First-principles data

r2SCAN+SOC predicts that SrPtIn (P31m) has a near-Fermi-level density of states (DOS, window half-width ≈ 0.4 eV) of 0.482 states/eV per atom.
MACE-MPA-0 (machine-learned potential) gives In1 O2 Sn1 (C2/m, No. 12) a C44 of 32.65 GPa, a Poisson's ratio (Voigt–Reuss–Hill average) of 0.317, an aggregate compressional wave velocity V_P of 4.894 km s⁻¹, a S-wave velocity of the polycrystalline material of 2.534 km s⁻¹ and an elastic-constant Debye temperature T_D of 332.6 K.
GGA-PBEsol gives Cd substituting for In (next to 1 P and 3 Sb) in In2Al3P3Sb2 (R3m) (1 in 8) a substitution energy E_sub of -0.10 eV.
revTPSS predicts that Mg6 S1 Se2 Te3 (P31m, No. 157) (remark: doubtful) has a m_h* (harmonic average over directions) of 0.506 m₀.
r²SCAN gives a (101) slab of Ca1 Ir2 Zn4 (I4/mmm, No. 139) (12.3 Å thin film) a γ_surf of 1.53 J/m2.
r²SCAN predicts that the (100) surface of ZrTaCoSi2 (I-4m2) (5.7 Å film) (remark: doubtful) has a γ_surf of 2.07 J/m2.
HSE gives a (100) slab of Ga1 In1 N1 Sb1 (Pmn2₁, No. 31) (5.7 Å thin film) a conduction band minimum below the vacuum level of 4.12 eV.
HLE17 predicts that a (110)-cut slab of Al2 Bi1 Sb1 (~9 Å thick, outermost Bi replaced by P) has an IP of 6.01 eV.